Computed values

| Compound | Case | Method | Remark | Dopant solution energy with corundum Al2O3 and monoclinic HfO2 as reservoirs [eV per Al] |
|---|---|---|---|---|
| slab model of the tetragonal HfO2 (101) surface (P42/nmc, free-standing, 6 cation layers) | indices based on a 3.6 × 3.6 × 5.2 Å cell, 2 H2O uptake on each face, 2 Al on the Hf sublattice with 1 O vacancy per 45 Å² cell, dopants in the innermost layers | r2SCAN on r2SCAN+rVV10 geometries | not checked against measurements | 0.585 |